cubic Rb2AgSbCl6, (111) biaxial strain, ε_∥ = +2.4%, ε_⊥ = 0 by DFT (PBEsol) => calculated band gap 1.13 eV
Mg3ZnCd2S3Se3 (#8) by GLLB-SC => CBM effective mass 0.21 mₑ
ZrPtS4 (P2/m), +3% uniaxial strain along [010] by HSE03 => calculated min. direct gap 1.517 eV
HgBe3S3Se (#156) by DFT (PBE) => hole effective mass m_h* harmonically averaged over directions 0.680 mₑ, polycrystalline shear modulus in the Voigt-Reuss-Hill approximation 41.46 GPa, Hill Young's modulus E_H 104.5 GPa, stiffness matrix element C11 119.5 GPa, stiffness matrix element C12 43.00 GPa
HfZr2N3 (#10) by PET-MAD-S 1.6 (machine-learned potential) => formation energy -1.96 eV atom⁻¹
NbWMo2 (P2/m), +1% biaxial strain in the (001) plane by DFT (PBE) => density of states N(E) averaged over approximately E_F ± 0.2 eV 0.473 states/eV per atom, Fermi velocity averaged over the Fermi surface 7.051 10⁵ m/s, energy relative to the unstrained structure 3.825 meV/atom, average in-plane stress (σ_xx + σ_yy)/2 (tensile > 0) 3.721 GPa
Zn2GaAl3O8 (Cm), +1.5% biaxial strain in the (001) plane by DFT (PBE) (remark: doubtful) => hole effective mass m_h* harmonically averaged over directions 1.417 mₑ
MnMo2CoGe2 (#156) by SevenNet-l3i5 (machine-learned potential) => volume 13.8 Å³/atom
Cu2Sc3GaO8 (#166), biaxial ε_∥ = -1.5%, (11-20) plane by DFT (PBE) => volume 11.6 Å³/atom
K2Co6O7 (#58) by PBE+U => net magnetic moment μ 0.00 Bohr magnetons per atom
ScCuOS (Pmm2) by MACE-MPA-0 (machine-learned potential) => formation energy -1.73 eV atom⁻¹
BaSrZr2O6 (#123), biaxial ε_∥ = +3%, (001) plane by r2SCAN meta-GGA => volume 15.3 Å³/atom